Formula, Space group, Case, Functional, Remark, Result, experiment
MgCdZn2Te4, Cm, -, PBE, -, mean electron mass 0.09 electron masses, -
cubic Mg2Sn, -, at 3 GPa, r2SCAN, doubtful: the gap is so narrow that the bands may be inverted, hole mass (harmonic mean over directions) 0.194 m_e, "Mg2Sn (CaF2 type, Fm-3m) at ambient pressure: hole mass = 1.3 m_e (single value for the two degenerate upper valence bands)"
Fe2Co, "R32, rhombohedral", -, SCAN, -, density of states within about 0.2 eV of the Fermi level 1.339 states/eV per atom, -
Ag7In3, "P3m1, trigonal", -1.6% uniaxial strain along [0001], LDA (VWN), -, calculated band gap 0.00 eV, -
Sr2TiSnO6, "P4/mmm, tetragonal", at 2.5 GPa, MACE-MPA-0 (machine-learned potential), -, volume 12.8 Å³ per atom, -
In2Ga3P4As, Imm2, +0.8% biaxial strain in the (010) plane, GFN1-xTB (tight binding), -, volume 24.0 Å³ per atom, -
TiTaCo6, "P4/mmm, tetragonal", +4.5% biaxial strain in the (100) plane, LDA, -, calculated band gap 0.00 eV, -
Ge2Si, "P3m1, trigonal", +4.5% biaxial strain in the (0001) plane, rev-vdW-DF2, -, volume 24.4 Å³ per atom, -
RbLiNb2O6, "R3, rhombohedral", -, LDA, doubtful: this method may have relaxed the cell to another structure than the given one, mean electron mass 3.25 electron masses, -
KTlI2, "P-3m1, trigonal", -, PBEsol, without LO-TO splitting, top optical phonon 114 cm⁻¹, -
GeSb2Se4, -, "2D slab, -0.8% biaxial strain in its plane", rev-vdW-DF2, doubtful, electron affinity 4.84 eV, -
Mg2AsBr, R3m, at 8 GPa, HSE06@PBE, -, calculated band gap 1.11 eV, -
SbNbTe4, P-6m2, -, PBE+D3(BJ), -, density of states within about 0.2 eV of the Fermi level 0.885 states/eV per atom, -
Ru3Cu, Pmm2, -, PBEsol, -, transverse speed of sound in a polycrystal 3.203 km/s; elastic Debye temperature 454.5 K, -
CdZnGe2O6, "R3, rhombohedral", -, SevenNet-l3i5 (machine-learned potential), -, volume 11.1 Å³ per atom, -
Ni7Pd, "Fm-3m, cubic", -, revPBE, -, density of states within about 0.2 eV of the Fermi level 1.562 states/eV per atom; spin polarisation near the Fermi level -79.66 %; largest spin moment on one atom 0.740 μB, -
Pb2TiZrO6, P4/mmm, -, PBEsol, -, calculated smallest direct gap 1.622 eV, -
WTeO6, "R-3, rhombohedral", "+3% biaxial strain in the (0001) plane, other dimensions held", HSE06@PBE, -, calculated band gap 2.76 eV, -
TiOHCl, Pmm2, -0.8% biaxial strain in the (001) plane, PBEsol, -, "density of states within about 0.2 eV of the Fermi level 0.413 states/eV per atom; mean Fermi velocity 2.255 10⁵ m/s; spin polarisation near the Fermi level -1.03 %; largest spin moment on one atom 0.719 μB; energy relative to the unstrained cell 0.914 meV/atom; mean in-plane stress, positive in tension -1.476 GPa", -
In3GaAl2N6, "Cm, monoclinic", +2% biaxial strain in the (100) plane, PBE, -, volume 13.7 Å³ per atom, -
BaTi3O6, "P4/mmm, tetragonal", -, PBEsol, -, net moment 0.17 μB per atom, -
Sc3Y2GaN6, "R3, rhombohedral", on the lattice of Sc3In2GaN6, PBE, without LO-TO splitting, top optical phonon 641 cm⁻¹, -
zinc blende PbSe, -, -, rev-vdW-DF2, -, density 5.923 g/cm³; mean distance to the nearest neighbour 2.965 Å; lattice constant a 6.846 Å; shortest distance from Pb to another atom 2.965 Å, "PbSe (rock salt, Fm-3m): density = 8.3 g/cm³ (300 K)"
Mg3NCl3, "Pm-3m, cubic", -, PBEsol, -, energy of formation -1.28 eV per atom, -